Formula  Case  Theory  Remark  Result
Si-N bond scission by aqueous H2SO4 in Si(NH2)3-NHSiH3 (a model cluster for Si3N4)  associative reaction path, 1 M etchant as a preformed complex, 3 added explicit waters  ωB97M-V/SMD//B3LYP-D4  this method missed its lab check  electronic energy of the sixth intermediate relative to the separated reactants (adduct) -184.9 kJ/mol; electronic energy of the seventh transition state relative to the separated reactants (Si-N breaks) -158.2 kJ/mol; electronic energy of the product complex relative to the isolated reactants -199.0 kJ/mol
HfCl4 adsorbed on the clean Au(111) surface  intact molecule, surface coverage 0.86 nm^-2  vdW-DF2  the same calculation in r2SCAN+rVV10 missed its lab check; the real surface's reconstruction is left out  E_ads (negative for stable adsorption) -0.43 eV
aqueous equilibrium [Fe(H2O)6]³⁺ + C6H5O7³⁻ ⇌ [Fe(C6H5O7)(H2O)3] + 3 H2O  ligand, in any protonation state: citrate  ωB97M-V/SMD//B3LYP-D4 with 12 explicit outer waters  this method missed its lab check; the method's mean absolute error on like measurements is 1.8 log units  decadic logarithm of the complexation constant at 25 °C 16.3; standard Gibbs free energy change for the reaction at 25 °C -93.1 kJ/mol
amorphous TiO2 film surface with an areal OH density of 4.1/nm²  full inhibitor layer of butanethiol (bound by BuSH + OH* → C4H9S* + H2O), supercell area 1.46 nm², surface density 2.7 molecules per nm²  r2SCAN+rVV10  one patch of a glass that a learned potential made; the full layer is unfavourable at 200 °C and 100 Pa  mean surface-adsorbate S-Ti bond length 2.40 Å; mean Bader charge of the largest adsorbed fragment of a molecule -0.42 e; supercell dipole moment change from the uninhibited surface, positive when the positive end points to the vacuum 0.29 e Å
an isolated pair of neutral Br and Ta atoms  lowest electronic state found, head-on collision, by centre-of-mass energy  scalar-relativistic CCSD(T)  not checked against measurements  minimum interatomic separation R_min in a collision at 300 eV 0.916 Å; minimum interatomic separation R_min in a collision at 1000 eV 0.677 Å
oxygen vacancy (V_O) in amorphous indium zinc oxide with In:Zn = 1:3  mean value over the sites  DD-PBE0  a learned potential made the glass; not checked against measurements; leaves out sites that trap nothing, so probably too deep for the whole film; some of its traps are shallow in r2SCAN, and may ionise in a larger cell  (2+/0) transition level below the conduction band 0.01 eV; EC − ε(+2/0) after any downhill hop in each charge state -0.11 eV; ε(+2/0) below the CBM, with both charge states at the same site 0.16 eV
gas-phase dissociative ionization e⁻ + nBuNH2 → CH3CH2CH2CH2NH + H⁺ + 2 e⁻  parent molecule: butylamine  ωB97M-V//ωB97X-D3(BJ)  -  thermochemical threshold at 0 K 17.63 eV
thermal ALD of Ru on Ru(0001) from Ru(dmpd)2, then O2, then H2  doses: 10 Pa for 2 s then 100 Pa for 10 s then 100 Pa for 10 s, with 5 s purges, dmpd: 2,4-dimethylpentadienyl  a mean-field microkinetic model on rev-vdW-DF2 (worse than guessing on published processes)  this model missed its lab check; the model has no sink for the precursor's carbon, so any that stays limits growth; self-limited growth  net growth per cycle (GPC) of Ru at 300 °C 1.3 atoms/nm²; net growth per cycle (GPC) of Ru at 400 °C 1.2 atoms/nm²